crystal & case & theory & remark & (+2/+1) charge-state transition level above the valence-band edge of β-Ga2O3 [eV] \\
\hline
O vacancy near the amorphous SiO2/β-Ga2O3(-201) interface & 1.0 Å into the β-Ga2O3 from interface 1, at a site bonded to 3 Ga + 1 Si & TASK & one site in one model; a metastable level in HSE06; not converged with the cell's size; the same calculation in HSE06 missed its lab check & 3.49 \\